Simulation summary

1. gaseous Mn(OH), name: hydroxomanganese: B2GP-PLYP-D3(BJ)//ωB97X-D3(BJ) (remark: the quintet is spin-contaminated, so the true gap may differ much) electronic energy difference E(quintet) − E(septet) 0.44 eV